Simulation summary

optB88-vdW gives selenium at the sulfur position (SeS) (site 3 of 3) in platinum sesquisulfide (C2/m) (on 1 of 18 sublattice sites) (remark: doubtful: it includes the strain energy of another functional's geometry) a substitutional energy of 0.45 eV.
HSE06 gives a neutral O vacancy (site 2 of 4) in YScGe2O7 (C2) (33-atom cell) a calculated max. energy gap near E_F of 4.541 eV and a calculated HOMO-LUMO gap of 4.541 eV.
rev-vdW-DF2 predicts that indium at the aluminum position (InAl) (3-fold site) in IrAl3 (P63/mmc) (1.85% In-doped) (remark: doubtful: the cells may differ in a second way, such as a distortion that only some of them made, so their differences needn't come from the stated change) has an electronic density of states near the Fermi level (within about 0.4 eV) of 0.204 states/eV per atom.
MACE-MPA-0 (machine-learned potential) gives MgLa2FeSe3S3 (R3) a B_0 of 54 GPa.
PBEsol gives CdBiS2Cl (C2/m) (remark: without LO-TO splitting) a highest Γ-point phonon frequency of 317 cm^-1.
PBEsol predicts that the (110) surface plane of CaPtAl4 (Cmcm) (4.0 Å thick layer) has an E_surf of 1.36 J/m^2.
vdW-DF2 gives a (100) surface slab of BaAu3Ge (approximately 12 Å thick, indexed in the ordered unit cell, with Ag on the outermost Au sites) a calculated electronic band gap of 0.00 eV.
r2SCAN gives Ta7Mo (R-3m) an electronic density of states near the Fermi level (within about 0.4 eV) of 1.071 states/eV per atom.
PET-OMAD-S (machine-learned potential) gives tin at the silicon position (SnSi) (3-fold site) in La2CuSi2 (C2/m) (on 1 of 12 sublattice sites) a substitutional energy of 0.26 eV.
PBEsol predicts that lanthanum at the barium position (LaBa) in BaMg2Ga6 (Immm) (on 1 of 4 sublattice sites) has an electronic density of states near the Fermi level (within about 0.4 eV) of 0.333 states/eV per atom.
PBEsol gives the (010) surface plane of CN (Pnnm) (15.8 Å thick layer) (remark: doubtful) an E_vac − E_F of 4.17 eV.
PBEsol predicts that sodium at the niobium position (NaNb) in fergusonite lutetium niobate (C2/c) (on 1 of 4 sublattice sites) has a substitutional energy of 12.13 eV.
LDA gives phosphorus at the silicon position (PSi) (site 3 of 5) in GeSi5 (Cc) (on 1 of 60 sublattice sites) (remark: doubtful: it includes the strain energy of another functional's geometry) a substitutional energy of 0.10 eV.
HSE06 predicts that the (010) surface plane of IrCo5Al6 (Cmmm) (6.1 Å thick layer) has an electronic density of states near the Fermi level (within about 0.2 eV) of 0.337 states/eV per atom.
r2SCAN predicts that a neutral missing tellurium atom (VTe) (site 7 of 7) in CdHgZn5Te7 (R3m) (42-atom host supercell) has an average outward displacement of the defect's nearest neighbors of -0.009 Å and a displacement d_max of the most displaced host atom of 1.147 Å.
r2SCAN predicts that Au substituting for Pb in zero-dimensional perovskite Cs4PbBr6 (R-3c) (1 in 4) has a total spin moment m_s of the cell of 1 μB and a maximum spin magnetic moment on a single atom of 0.399 μB.
r2SCAN predicts that a neutral missing phosphorus atom (Va_P) in VPO4F (P-1) (28-atom host supercell) has a calculated max. energy gap near E_F of 1.259 eV and a calculated HOMO-LUMO gap of 0.375 eV.
PBEsol gives the (100) surface plane of indium tungstate (Pbcn) (13.5 Å thick layer) a calculated electronic band gap of 3.85 eV.
PET-OMAD-S (machine-learned potential) predicts that Mg2ZnN2 (I4/mmm) has a volume per atom of 11.8 A^3/atom.
HSE06 gives antimony at the lead position (SbPb) in YCuPbS3 (Pnma) (on 1 of 8 sublattice sites) (remark: doubtful: the cells may differ in a second way, such as a distortion that only some of them made, so their differences needn't come from the stated change) a calculated max. energy gap near E_F of 1.212 eV and a calculated HOMO-LUMO gap of 1.212 eV.
r2SCAN+D3(BJ) gives TaMoSe4 (C2/m) a Ta–neighbour distance averaged over the 6 closest atoms of 2.572 Å.
PET-OMat-S (machine-learned potential) predicts that a neutral As vacancy in In3GaN2As2 (Amm2) (32-atom cell, from the pure elements) has a defect formation enthalpy ΔH_f of 0.40 eV.
rev-vdW-DF2 predicts that neutral magnesium on the gold site (MgAu) (9-fold site) in SrMg6Au4 (P-6m2) (33-atom host supercell) has an electronic density of states near the Fermi level (within about 0.4 eV) of 0.446 states/eV per atom.
r2SCAN predicts that nickel at the platinum position (NiPt) (next to 12 Pt) in Pt7Sn (Fm-3m) (on 1 of 28 sublattice sites) has a substitutional energy of -0.14 eV.